Calculated properties

| crystal | symmetry | case | functional | remark | result |
|---|---|---|---|---|---|
| monoclinic Bi₃ScS₆ | P2₁/m, No. 11 | electron carriers | HSE06 with spin–orbit coupling | - | S at carrier concentration 1e+21 cm⁻³ and T = 600 K -29 μV/K |
| Zr2Mn3Ga | R-3m | - | r²SCAN | With all its spins parallel, the crystal lies 55 meV per spin above this order in r2SCAN, which is far more than in the model. So its spins don't follow the model, and none of these values can be relied on | mean spins by Hirshfeld partitioning (Mn) 3.32 μB |
| orthorhombic Sc₂Pt₂Si₃ | Cmcm, No. 63 | - | r²SCAN | - | EFG V_zz (Pt) -13.3 ×10²¹ V/m²; platinum electric field gradient (EFG) asymmetry parameter 0.03 |
| tetragonal Ti₂Fe₂Rh₂InAl | P4̄m2, No. 115 | - | r²SCAN with spin–orbit coupling | - | m_L(Fe) with spins along the c direction 0.053 μB; m_L(Rh) with spins along the c direction 0.013 μB |
| monoclinic lanthanum tetraphosphate (La₂P₄O₁₃) | C2/c, No. 15 | evaluated at temperature T = 300 K | r²SCAN | - | frequency at which the normalised accumulated lattice thermal conductivity for 100 nm crystallites reaches 90% 171 1/cm |
| monoclinic KSb | P2₁/c, No. 14 | - | r²SCAN+rVV10 and r²SCAN | - | hole polaron effective mass 2.4 m0 |
| CsEu2F7 | C2/m | - | r²SCAN | - | first-neighbor distance r(Eu–F) 2.24 Å; first-neighbor distance r(Cs–F) 3.10 Å |
| Zn2Mn(PO4)2 | P-1 | - | r²SCAN with spin–orbit coupling | - | MAE per unit volume 0.0069 MJ/m³; magnetic anisotropy energy (MAE) 0.0064 meV per magnetic atom |
| Bi₂GeTe₄ (0001) (R3̄m)/GeO₂ (100) (P4₂/mnm) | - | - | r²SCAN+rVV10 with HSE06 band edges | this method missed its lab check | CBM of the film relative to the substrate 0.17 eV |
| monoclinic K₅OBr₂ | P2₁/m, No. 11 | - | r²SCAN+rVV10 | - | first-neighbor distance r(K–O) 2.53 Å; first-neighbor distance r(K–Br) 3.21 Å |
| Ba2BiSbO6 | C2/m | W on Sb's site | r²SCAN with HSE06 band edges | further charges may be stable | (+/0) thermodynamic transition level above the valence band edge 2.22 eV; (+/0) thermodynamic transition level below the conduction band edge 0.59 eV |
| rhombohedral Sc₄Co₂IrCu | R3̄m, No. 166 | - | r²SCAN with spin–orbit coupling | - | magnetic anisotropy energy (MAE) 0.16 meV per magnetic atom |